Simulation summary

r²SCAN predicts that a (11-20)-oriented SnGe3C2 surface [P3m1] (slab thickness = 7.2 Å) has a density of states N(E) averaged over approximately EF ± 0.2 eV of 0.280 states/eV per atom.
TM gives the (10-11) surface of Hf2Zr3N4 [P-3m1] (10.9 Å film) a density of states N(E) averaged over approximately EF ± 0.2 eV of 0.442 states/eV per atom.
r2SCAN+D3(BJ) predicts that a (100)-oriented ZnIr3 surface [I4/mmm] (slab thickness = 7.6 Å) has a density of states N(E) averaged over approximately EF ± 0.2 eV of 0.896 states/eV per atom.
GGA-PBEsol gives a (001)-oriented Y4Ge2N surface [I4/mmm] (slab thickness = 7.5 Å) a density of states N(E) averaged over approximately EF ± 0.2 eV of 0.711 states/eV per atom.
HSE predicts that a (101)-oriented ZnCu2CaBa2O6 surface [P4/mmm] (slab thickness = 3.7 Å) has a density of states N(E) averaged over approximately EF ± 0.2 eV of 0.241 states/eV per atom.
HSE06+D3(BJ) predicts that a sheet of WMo2ReSe8 [Pm] (2 layers) has a density of states N(E) averaged over approximately EF ± 0.2 eV of 0.156 states/eV per atom.
BEEF-vdW predicts that a thin film exposing the (110) face of AgPt (roughly 8 Å in thickness, a {100} face of the cubic parent, outermost silver substituted with gold) has a density of states N(E) averaged over approximately EF ± 0.2 eV of 0.737 states/eV per atom.
DFT-LDA predicts that MoZr2Ge2 [P4/mbm] has a density of states N(E) averaged over approximately EF ± 0.2 eV of 0.356 states/eV per atom.